First-principles data

H-terminated Ge(001)-(2×1) except at the reaction site, reaction SiHCl3(g) → SiHCl2* + Cl* (dissociative adsorption; SiHCl2 goes to the Ge atom and Cl to the Si atom) at the two atoms of one dimer (bare Ge and bare Si), slab model with a 2.56 nm² lateral cell
functional: r²SCAN+rVV10
ΔE_ZPE of the intrinsic activation barrier (adsorbed state → TS): -0.01 eV
ΔZPE of the transition state relative to the separated reactants: 0.00 eV
change in zero-point energy on adsorption, before reaction: 0.01 eV
zero-point vibrational contribution to the energy of reaction, with the separated reactants as the zero of energy and the product as the final state: 0.02 eV

H/4H-SiC(0001) at a coverage of one H on every surface Si site, etch step (*C)3SiH + HCl(g) → (*C)3SiCl + H2(g) (HCl replacing H), simulation box with 0.98 nm² in-plane area
functional: r²SCAN+rVV10
remark: on the hexagonally stacked one of this polytype's two terraces
vibrational zero-point correction to ΔE‡ with respect to the pre-reaction adsorption complex: -0.02 eV
ZPE(TS) − ZPE(separated reactants): -0.01 eV
change in zero-point energy upon adsorption, before reaction: 0.01 eV
ZPE(separated products) − ZPE(separated reactants): -0.10 eV

hydroxylated α-Al2O3(0001), with 15.3 bridging OH per nm², reaction O-H* + Mo(NtBu)2(NMe2)2 → O-Mo(NtBu)2(NMe2)* + HNMe2 (first ligand exchange), 1.37 nm² cell
functional: r²SCAN+rVV10
ΔE_ZPE of the intrinsic activation barrier (adsorbed state → TS): -0.08 eV
ΔZPE of the transition state relative to the separated reactants: -0.07 eV
change in zero-point energy on adsorption, before reaction: 0.01 eV

a-SiO2 with 4.1 surface OH sites per nm², etch step (*O)SiF3 + H2S(g) → *OH + SiF3(SH)(g) (H2S breaking the last Si-O back bond; once the site has reacted with 2 HF), scission of the 1.60 Å bond at the Si with starting bonds Si-F 1.56, 1.57, 1.57 Å and Si-O 1.60 Å, in-plane cell area 1.45 nm²
functional: r²SCAN+rVV10
remark: one patch of a glass that a learned potential made; one site of one small amorphous model; the surface is metastable, as it has a lower form
vibrational zero-point correction to ΔE‡ with respect to the pre-reaction adsorption complex: -0.05 eV
ZPE(TS) − ZPE(separated reactants): 0.01 eV
change in zero-point energy upon adsorption, before reaction: 0.06 eV
ZPE(separated products) − ZPE(separated reactants): 0.09 eV

F/Si(100)-(2×1) with F-Si-Si-F dimers, etch step (*Si)CF3 + HF(g) → *SiF + CHF3(g) (HF breaking the last C-Si back bond; once the site has reacted with 2 F2; C in place of the reacting Si atom), simulation box with 1.18 nm² in-plane area
functional: r²SCAN+rVV10
vibrational zero-point correction to ΔE‡ with respect to the pre-reaction adsorption complex: -0.11 eV
ZPE(TS) − ZPE(separated reactants): -0.05 eV
change in zero-point energy upon adsorption, before reaction: 0.06 eV

(0001) surface of β-Si3N4 covered with 6.0 F/nm² and 6.0 NH/nm², ligand transfer F* + SiCl4 → Cl* + SiFCl3, which hands Cl to a top Si atom (originally bonded to 3 N and 1 F), periodic surface cell, 1.50 nm² in area
functional: r²SCAN+rVV10
change in zero-point energy from the adsorbed state to the transition state: -0.01 eV
zero-point correction to the apparent activation barrier, measured from the separated reactants: 0.00 eV
ZPVE correction to the adsorption energy before reaction: 0.01 eV
ΔE_ZPE for the reaction, from isolated reactants to isolated products: 0.00 eV

a-HfO2 surface, F surface density 6.7 nm⁻², ligand transfer F* + HI → I* + HF, which hands I to a top Hf atom (originally bonded to 5 F and 1 O), periodic surface cell, 1.19 nm² in area
functional: r²SCAN+rVV10
remark: one patch of a glass that a learned potential made; the saddle covers only part of the step; the surface is metastable, as it has a lower form
change in zero-point energy from the adsorbed state to the transition state: -0.02 eV
zero-point correction to the apparent activation barrier, measured from the separated reactants: 0.01 eV

bare NiSi(010), in the setting Pnma, whose b is the shortest axis, etch step CH3Cl(g) → CH3 (on 1 Si) + Cl (on 1 Si) (CH3Cl breaking its C-Cl bond), 1.13 nm² cell
functional: r²SCAN+rVV10
remark: a structure isn't fully relaxed; the surface is metastable, as it has a lower form
change in zero-point energy from the adsorbed state to the transition state: -0.08 eV
zero-point correction to the apparent activation barrier, measured from the separated reactants: -0.05 eV